[PBEsol+D3(BJ)] K2Li4BiAs in Pmm2: average volume per atom = 24 Å³/atom
[optB86b-vdW] monoclinic AlSiTe3 in C2/m: average volume per atom = 29 Å³/atom
[r²SCAN] rhombohedral ordered RhAsSe0.75S0.25 in R3: average volume per atom = 17 Å³/atom
[PBEsol] tetragonal SrYZn in P4/nmm: average volume per atom = 31 Å³/atom